Computed values

PBEsol ΔSCF on r2SCAN+rVV10 geometries predicts that a Cl atom (in Cl5Si2; bonded to Si, and to Hf of the surface; accepting an H bond from O) of the adsorbed product of the step O-H* + Si2Cl6 → O-Si(SiCl3)Cl2* + HCl (SiCl3 = trichlorosilyl) on hydroxylated monoclinic HfO2(001), with 7.6 bridging OH per nm² (coverage 0.95 per nm²) (remark: its lab check passed, but had no case like this; the product may have lower forms) has a Cl 2p3/2 BE (vs. E_vac of the adsorbate-free surface, one-point calibration to experiment) of 203.93 eV.